Calculated properties

| compound | space group | system | theory | remark | surface formation energy [J m⁻²] |
|---|---|---|---|---|---|
| NiAs-type ferrous telluride | - | (11-20)-oriented surface, film thickness 6.0 Å | PET-OMat-S (machine-learned potential) | - | 0.58 |
| tungsten mononitride (WN) | No. 186 | (11-20)-oriented surface, film thickness 8.7 Å | PET-MAD-S 1.6 (machine-learned potential) | - | 1.48 |
| B20 manganese silicide | - | (001)-oriented surface, film thickness 6.7 Å | PET-OMat-S (machine-learned potential) | - | 2.06 |
| W2SiGe3 | Amm2 | (010) surface, 9.4 Å film | PET-MAD-S 1.6 (machine-learned potential) | - | 1.63 |
| PtNiSi2 | No. 31 | (100)-oriented surface, film thickness 3.5 Å | PBE | - | 1.53 |
| AuCu2Sn3 | C2/m | (110) surface, 12.4 Å film | LDA | doubtful: it includes the strain energy of another functional's geometry | 1.12 |
| MgCo2 | No. 194 | (10-10)-oriented surface, film thickness 12.3 Å | PBEsol | - | 1.77 |
| V2MoRu | No. 225 | (110)-oriented surface, film thickness 4.2 Å | PET-OMat-S (machine-learned potential) | - | 2.56 |
| PdTeSe | No. 156 | (11-20)-oriented surface, film thickness 3.9 Å | PET-OMat-S (machine-learned potential) | - | 0.35 |
| beta-mercury(II) sulfide | - | (110)-oriented surface, film thickness 8.4 Å | PET-OMat-S (machine-learned potential) | - | 0.15 |
| BaMg2Sb2 | No. 164 | (10-11)-oriented surface, film thickness 11.2 Å | LDA | doubtful: it includes the strain energy of another functional's geometry | 0.83 |
| SnGe2SeTe2 | No. 156 | (11-20)-oriented surface, film thickness 6.3 Å | r2SCAN | - | 0.36 |